Compound & Space group & Functional & Bulk elastic modulus [GPa] \\
\hline
rhombohedral Al3 B3 H3 O12 Y1 & R3 & r²SCAN+rVV10 & 162 \\